Computed values

With rVV10, we obtain for HfNb2Se6 in P-31m (remark: without LO-TO splitting) a top optical phonon of 257 cm-1.

With GGA-PBEsol, we obtain for NaHS in I4/m (+2.4% biaxial strain in (001), no Poisson relaxation) (remark: without LO-TO splitting) a top optical phonon of 2363 cm-1.

With r²SCAN, we obtain for Al2B2AsP3 in Pm (remark: without LO-TO splitting) a top optical phonon of 691 cm-1.

With SevenNet-l3i5+D3(BJ) (machine-learned potential), we obtain for Ga2NP in P-4m2 (remark: without LO-TO splitting) a top optical phonon of 446 cm-1.

With PET-OMat-S (machine-learned potential), we obtain for GaAl3N3As in Pm (-0.8% axial strain in the [100] direction) (remark: without LO-TO splitting) a top optical phonon of 719 cm-1.

Calculations on Li2HfZn3 in P4/mmm with r²SCAN (remark: without LO-TO splitting) yield a top optical phonon of 369 cm-1.

With GGA-PBEsol, we obtain for SrPdPt2O6 in Cmmm (under biaxial strain of +3% in the (100) plane) (remark: without LO-TO splitting) a top optical phonon of 658 cm-1.

With r²SCAN, we obtain for chalcopyrite CdSnP2 in I-42d (remark: without LO-TO splitting) a top optical phonon of 345 cm-1.

Calculations on DyWO4 in Cmmm with PET-OMat-S (machine-learned potential) (remark: without LO-TO splitting) yield a top optical phonon of 781 cm-1.

Calculations on In2Al2AsBi3 in R3m with r²SCAN (remark: without LO-TO splitting) yield a top optical phonon of 341 cm-1.

Calculations on anti-CdCl2-type Y2C with HSE12s (remark: without LO-TO splitting) yield a top optical phonon of 405 cm-1.

Calculations on GeSi5 in Imm2 with GGA-PBEsol (remark: without LO-TO splitting) yield a top optical phonon of 499 cm-1.

With PET-OMAD-S (machine-learned potential), we obtain for MgCuAl in Imma (at 15 GPa) (remark: without LO-TO splitting) a top optical phonon of 539 cm-1.

With GGA-PBEsol, we obtain for CuCd2AlS4 in I-4 (remark: without LO-TO splitting) a top optical phonon of 432 cm-1.

Calculations on Ni5Al3 in Cmmm with PET-OMat-S (machine-learned potential) (remark: without LO-TO splitting) yield a top optical phonon of 394 cm-1.

With HSE, we obtain for MgHfAg4 in Cmmm (remark: without LO-TO splitting) a top optical phonon of 227 cm-1.